DFT results

Formula	Method	Remark	0 K bond dissociation energy [eV]
gas-phase ZrCl₂ fragmenting into ZrCl and atomic chlorine	ωB97M-V//ωB97X-D3(BJ)	not checked against measurements; a ground state's spin is unsure	5.36